DFT results

According to r2SCAN, the cesium scandium iodide Cs$_2$ScI$_5$ (P4/mmm) (uniaxial strain ε = +0.75% along [001]) (remark: doubtful) has a hole mass (harmonic mean over directions) of 0.921 m_e.
At the LDA level, Ti$_2$V$_2$Si$_2$C (Cm) (P = 9 GPa) shows a density of states within about 0.2 eV of the Fermi level of 0.659 states/eV per atom.
According to BEEF-vdW, AgCuHgSnTe4 (I-4) (-3% uniaxial strain along [100]) has a volume of 33.9 Å³ per atom.
According to LMBJ, As$_2$SO$_2$ (C2) (biaxially strained by +1.5% in the (001) plane) has an electron effective mass of 1.06 electron masses.
According to PBEsol, the Hf-Pd-Ag compound Hf$_2$Pd$_3$Ag (P4mm) has a density of states within about 0.2 eV of the Fermi level of 0.358 states/eV per atom, a shear modulus (Hill average) of 63.22 GPa, a Young's modulus (Hill average) of 168.8 GPa, an elastic constant C11 of 216.9 GPa, an elastic constant C12 of 167.2 GPa and an elastic constant C13 of 121.8 GPa.
According to SevenNet-0 (machine-learned potential), the Cr-Fe-Rh compound CrFe$_4$Rh (F-43m) has a shear modulus (Hill average) of 64.72 GPa, a Young's modulus (Hill average) of 170.4 GPa, an elastic constant C11 of 236.0 GPa, an elastic constant C12 of 113.9 GPa, an elastic constant C44 of 67.29 GPa and a Poisson's ratio (Hill average) of 0.316.
According to PBEsol, SrAsH (R3m) (biaxially strained by +1.5% in the (0001) plane) has an onset of strong absorption (10 per μm) of 1.712 eV, a reflectance at 589 nm of 33.80 %, a refractive index at 589 nm of 3.509, an extinction coefficient at 589 nm of 0.934, a refractive index at 193 nm of 1.643 and an extinction coefficient at 193 nm of 1.984.
At the LDA level, the hafnium niobium indium carbide HfNbInC (P-3m1) shows a density of states within about 0.2 eV of the Fermi level of 0.304 states/eV per atom.
At the MACE-MPA-0 (machine-learned potential) level, the zirconium aluminum oxide Zr$_2$AlO (P6$_3$/mmc) (remark: doubtful: it relaxed to a cell whose proportions differ from the given one's by over 8%) shows a bulk modulus of 140 GPa.
According to MACE-MPA-0 (machine-learned potential), Mn2FePd6 (Fmmm) (remark: not the ground state) has a lowest optical phonon at the zone centre (negative if imaginary) of 104.4 cm⁻¹.
At the r2SCAN+rVV10 level, the iron rhodium silicide Fe$_2$Rh$_5$Si (Pbam) shows a volume of 13.2 Å³ per atom.
According to mTASK, the Nb-Mn-In compound Nb$_2$MnIn (P4/mmm) (biaxially strained by -1.5% in the (001) plane) has a density of states within about 0.2 eV of the Fermi level of 0.594 states/eV per atom and a mean Fermi velocity of 4.433 10⁵ m/s.